Computed values

When a (100) slab of RbNaPd4P4 [Pmc21, No. 26] is calculated with DFT-r2SCAN, the work function is 1.79 eV.